Q: What does DFT-PBEsol give for alpha-quartz silicon dioxide?
A: The total energy with respect to the C2221 structure is -0.60 meV/atom.

Q: What does RPBE+D3 give for rutile SnO2 in P42/mnm?
A: The total energy with respect to the C2221 structure is -377.4 meV/atom.